Computed values

Sc-doped monoclinic Hf$_{0.5}$Zr$_{0.5}$O$_2$ (P21/c) with Sc on 12.5% of cation sites and charge-compensating vacancies on 3.12% of O sites, clamped to the polar phase's (001) plane at 0% biaxial strain, in its own lowest orientation, one quasi-random Hf14Zr14Sc4O62 cell | r2SCAN+rVV10 (remark: not checked against measurements) | mean static permittivity (at fixed strain) 17.7 | static permittivity normal to the film (at fixed strain, with its long axis along the film's normal and its twofold axis in the film's plane) 15.6 | mean optical permittivity 4.65 | lowest principal static permittivity (at fixed strain) 15.2 | middle principal static permittivity (at fixed strain) 18.8 | highest principal static permittivity (at fixed strain) 19.0
free-standing (001) slab of polar orthorhombic (Pca21) HfO$_2$ with 6 cation layers, polar axis c, 1×2 cell, with 2 × (OH⁻ added on the positive face and H⁺ added on the negative face), doped with 1 Ca for Hf and 1 O vacancy per 52 Å² cell, dopants in the middle layers | PBEsol on r2SCAN+rVV10 geometries (remark: not checked against measurements; sensitive to the arrangement of H; its sign can depend on which middle layer the dopants took) | change on doping in the vacuum-level step (polarization's positive face minus polarization's negative face) -1.34 eV
non-crystalline Al$_2$O$_3$ with 7.2 surface OH groups per square nanometer, reaction O-[C3H9Si]* + MoO2Cl2 → O-MoOCl2(O[C3H9Si])* at a full inhibitor layer of chlorotrimethylsilane (bound by SiMe3Cl + H* → SiC3H9* + HCl; 2.7 per nm²), 1.11 nm² cell | r2SCAN+rVV10 (remark: not checked against measurements; one patch of a glass that a learned potential made; the slab has a lower form) | transition-state energy (relative to the separated reactants) 0.83 eV | activation barrier (from the adsorbed state) 1.46 eV | reaction energy (from the separated reactants to the adsorbed products) -0.49 eV
4H-SiC in P63mc, B on C's site next to N on C's site, 4H polytype, charge +1, spin 1/2, on the hexagonal site of C and the quasi-cubic site of C, about C1 symmetry, nucleus: C with 4 Si at 1.89 to 1.91 Å, 3.07 Å from the atom with the most spin | HSE | principal ¹³C hyperfine value (smallest in size) 4.74 MHz | principal ¹³C hyperfine value (middle in size) 4.84 MHz | principal ¹³C hyperfine value (largest in size) 38.1 MHz | core-polarization part of the isotropic ¹³C hyperfine coupling -12.5 MHz
polar orthorhombic (Pca21) Hf0.5Zr0.5O2 with La on 6.25% of the cation sites, Si on 3.12% of the cation sites and compensating vacancies on 1.56% of the O sites, stress-free, one quasi-random Zr15Hf14La2SiO63 cell | r2SCAN+rVV10 | mean static permittivity (at fixed strain) 24.0 | static permittivity along the long axis a (at fixed strain) 20.8 | static permittivity along b (at fixed strain) 25.8 | static permittivity along the polar axis c (at fixed strain) 25.6
clean (110) surface of tungsten, methoxo(methyl)bis(methylcyclopentadienyl)hafnium adsorbed on a full inhibitor layer of 3-hexyne (bound by hexyne → C6H9* + ½ H2; 3.4 per nm²), less one molecule per cell,, 1.48 nm² cell, gas at 10 Pa | transition-state theory on r2SCAN+rVV10 (remark: not checked against measurements; with estimated vibrations) | log10 of the equilibrium fractional coverage by the intact molecule, ignoring reactions (250 °C) -6.4
gas-phase negative ion formation via e⁻ + TaO$_2$(OH) → TaO(OH) + O⁻ | PBE0-D3(BJ)//ωB97X-D3(BJ) (remark: not checked against measurements) | thermochemical threshold energy at 0 K 5.19 eV
a-Si$_3$N$_4$ with an areal density of 4.3 per nm² for NH$_2$ and 4.3 per nm² for NH, reaction N-H* + MoO2Cl2 → N-MoO2Cl* + HCl at a full inhibitor layer of 2,2,6,6-tetramethyl-3,5-heptanedione (enol) (bound by Hthd + NH2* → C11H19O2* + NH3; 1.7 per nm²), less one molecule per cell,, 1.16 nm² cell | r2SCAN+rVV10 (remark: one patch of a glass that a learned potential made; the reference layer relaxed to a lower form; the slab has a lower form) | reacting Mo-N distance at the transition state 2.01 Å | reacting N-H distance at the transition state 1.36 Å | reacting Mo-Cl distance at the transition state 3.58 Å | reacting H-Cl distance at the transition state 1.50 Å
unsupported 5-cation-layer HfO$_2$ (112) slab cleaved from the tetragonal P42/nmc phase, indexed on a 3.6 × 3.6 × 5.2 Å cell, bare, held to its symmetry | HSE06 on r2SCAN+rVV10 geometries (remark: not checked against measurements; keeps its phase only while its symmetry is held; the k-mesh can miss a band edge) | ionisation energy (mean of both faces) 6.15 eV | electron affinity (mean of both faces) 1.41 eV | computed band gap (counting any surface states) 4.74 eV
HfPtSi in Pnma, r2SCAN structure, axes b < a < c | r²SCAN (remark: its Fermi surface is small, so slight doping could change this greatly) | mean Fermi velocity 3.71 ×10⁵ m/s
θ-CuAl$_2$ (101)[010] symmetric tilt grain boundary with P replacing Al, 1.08 solute atoms per nm² | RPBE (remark: not checked against measurements; a lower structure of the clean boundary exists) | segregation energy from the same sort of site in bulk CuAl2 (negative if bound) (most stable site) -0.19 eV
gas-phase ligand-exchange reaction SiH$_2$I$_2$ + Zn(C$_2$H$_5$)$_2$ → SiHI$_2$CH$_2$CH$_3$ + ZnH(C$_2$H$_5$) | CCSD(T)//ωB97X-D3(BJ) (remark: not checked against measurements) | reaction enthalpy at 298 K -34.9 kJ/mol
Al$_2$Ti in Cmmm, Ti-on-Al antisite defect, the 2d Al site, with the a axis shorter than b | PBEsol + defect scattering theory (remark: not checked against measurements; it's magnetic in only some functionals) | residual resistivity in the dilute limit (averaged over directions) 26.6 μΩ cm per at.%
one Zn atom on free-standing pristine monolayer 1H-NbS2 | r2SCAN+rVV10 on rev-vdW-DF2 geometries (remark: this method missed its lab check; noisy, as this method makes the sheet falsely magnetic) | binding energy (at its deepest site, against the free atom, positive if bound) 1.24 eV | energy relative to the free atom (at the transition state for passing through) 2.06 eV
gaseous PtOF, name: fluorooxoplatinum | ωB97X-D3(BJ) (remark: a ground state's spin is unsure) | harmonic wavenumber (mode 1 of 4 in ascending order) 178 cm-1 | harmonic wavenumber (mode 2 of 4 in ascending order) 179 cm-1 | harmonic wavenumber (mode 3 of 4 in ascending order) 636 cm-1 | harmonic wavenumber (mode 4 of 4 in ascending order) 881 cm-1
amorphous SiO$_2$ surface carrying 4.1 × 10¹⁴ OH/cm², band of the rock of CH2 bonded to C and N (mixed with the rock of CH3 bonded to C; the lower in wavenumber of 2 such; 3 modes per cell) at the reacting site before the step O-H* + O-Hf(NEtMe)3* → (O)2Hf(NEtMe)2* + HNEtMe (earlier: Hf(NEtMe)4 binds at O-H and loses NEtMe as HNEtMe), 1.5 nm² cell | GGA-PBEsol (remark: not checked against measurements; one small patch, and a learned potential made the glass; rough, from few k-points) | infrared intensity (per cell, summed over both in-plane directions) 4.5 km/mol